Calculated properties

[r2SCAN] zinc-blende gallium monoarsenide, Na_{Ga}, charge-state-specific ground-state geometry: relaxation volume ΔV_rel of the -1 charge state, Fermi energy at the valence band edge = 12.9 Å³, relaxation volume for q = -1, EF at the CBM = -4.8 Å³, dΔE_f/dε for (001) in-plane biaxial strain (positive in tension), q = -1, εF = 0 at the VBM = -67 meV/%, strain sensitivity of the defect formation energy under [110] uniaxial tensile stress, signed minimum over orientations (q = -1, Fermi level at VBM) = -44 meV/%, formation energy change per unit tensile strain under [110] uniaxial stress, highest value over orientations, q = -1, EF at the valence band maximum = -22 meV/%
[PBEsol ΔSCF on r2SCAN+rVV10 geometries] clean, distorted cubic TaN(100) surface, surface Ta atom (bonded to 5 N, and to N of the adsorbate; 0.5 Å below the adsorbate-free surface's top heavy atom; one of 3 alike) beside intact adsorbed Hf(NEtMe)4, 0.65 nm⁻² coverage (remark: its lab check passed, but had no case like this; the thin slab distorts; the surface is metastable, as it has a lower form; the slab is probably too thin, so it may be 0.4 eV off): Ta 4f7/2 core-level shift with respect to the substrate line = -0.11 eV
[r2SCAN+rVV10] clean CaO(100) slab, reaction CaCl2(py)* + pyridine(g) → CaCl2(py)2* (py = pyridine) at a top Ca atom (originally bonded to 5 O), 1.37 nm² slab cell (remark: not checked against measurements; a state may be metastable; crowded by its periodic images): reaction energy of the ligand's uptake = -0.08 eV
[r2SCAN with HSE06 band edges] zinc-blende ZnSe (F-43m), B_{Se} (remark: the host's gap may be too narrow): transition level (0/3+) above Ev = 0.63 eV, transition level (0/3+) below Ec = 1.79 eV
[PBEsol ΔSCF on r2SCAN+rVV10 geometries] pristine MgO (100) facet, surface Mg atom (bonded to 5 O, and to N of the adsorbate; 0.1 Å above the adsorbate-free surface's top heavy atom; one of 2 alike) beside intact adsorbed SiH2(NHtBu)2, 0.71 nm⁻² coverage (remark: its lab check passed, but had no case like this; its calibration, in a metal, may not carry over): EB(Mg 2p3/2) (adsorbate-free surface E_vac = 0, calibrated to one experimental line) = 53.58 eV
[harmonic transition-state theory on optB88-vdW//rev-vdW-DF2] dissociation of adsorbed SiHI2 into adsorbed SiI2 and H on the N-covered, Si-terminated Mo3Si(110) surface (14.8 N nm⁻²), slab cell with a surface area of 1.35 nm² (remark: the same calculation in rev-vdW-DF2 missed its lab check on clean surfaces' barriers; the surface itself rearranges; the layer rearranges into a lower form than its reference; the layer has a lower arrangement that the search missed; counts from the reactant's rearranged layer; the top may be too high, as its layer is in a higher form than the reactant's; may include a further rebuilding of the surface): log10(kf/s⁻¹) at 200 °C = 6.8, log10(kf/s⁻¹) at 300 °C = 7.9, log10(kf/s⁻¹) at 400 °C = 8.8
[r2SCAN on HSE06 geometries] α-quartz germanium(IV) oxide, Mg_{Ge}, charge +1, spin 3/2, about C2 symmetry, nucleus: Mg with 4 O at 1.90 to 1.97 Å, part of the defect, 1.97 Å from the atom with the most spin (remark: a lower, rearranged state exists; the ground state is unsure; the isotropic part lacks core polarization): A_iso(²⁵Mg) = 4.23 MHz, ²⁵Mg axial hyperfine parameter b (A∥ = a + 2b) = -0.05 MHz
[binary-encounter-Bethe (BEB) theory on Hartree-Fock orbitals with an ωB97M-V threshold] gaseous AsH(OiPr)2, name: diisopropoxyarsine (remark: not checked against measurements): Maxwellian electron-impact ionization rate coefficient at Te = 2 eV = 3.4e-16 m³/s, Maxwellian electron-impact ionization rate coefficient at Te = 3 eV = 3.1e-15 m³/s, Maxwellian electron-impact ionization rate coefficient at Te = 5 eV = 2.3e-14 m³/s, Maxwellian electron-impact ionization rate coefficient at Te = 10 eV = 1.4e-13 m³/s
[r2SCAN] a-InZnO (In:Zn = 1:2), In atom (bonded to 5 O and 1 H; to 6 O without the defect; 2.28 Å from the defect) at interstitial H (charge -1; as H on metal; nearest metals Zn at 1.8 Å, In at 1.9 Å, In at 2.3 Å, Zn at 2.8 Å and Zn at 3.2 Å) (remark: not checked against measurements; a learned potential made the glass; usually not the lowest form at this charge; includes a lasting rearrangement of the glass; without the cell's charged background, about 0.2 eV higher per unit of positive charge; with the core hole its sign may differ): In 1s XPS binding energy shift (initial-state approximation) referenced to the mean of all In sites in the defect-free film = -0.16 eV, ΔEB(In 1s, initial state) with respect to the same site in the defect-free cell = 0.19 eV
[HISS] a regular Si-Si bond near the interface of SiO2 on Si0.75Ge0.25(001) strained to Si, 1.6 Å into the Si0.75Ge0.25 from interface 1, total charge 0, reaction: Si-Si + H2S → Si-SH + H-Si (remark: one path at one site in one model; an end point may not be fully relaxed; the reactants have a lower arrangement; the products have a lower arrangement; not checked against measurements): ΔE_rxn = 1.10 eV
[optB86b-vdW on r2SCAN geometries] titanium monosilicide (TiSi) (Pnma), molybdenum impurity atoms dissolved, element-rich limits at μi = μi(pure element) or where a vacancy formation energy reaches zero, other compounds neglected (remark: the same calculation in r2SCAN missed its lab check): equilibrium activation energy for diffusion by the Ti vacancy mechanism, relative to its most stable site (Ti-rich limit) = 6.75 eV, Si-rich equilibrium activation enthalpy of diffusion via V_Ti, with its most stable site as the zero of energy = 5.20 eV
[vdW-DF2] WF6 adsorbed on bare W-terminated WC(0001), molecularly adsorbed at 1.14 per nm² (remark: the same calculation in r2SCAN+rVV10 missed its lab check; at best metastable, as a reacted form is lower in r2SCAN+rVV10): adsorption energy, negative when adsorption is favourable = -1.26 eV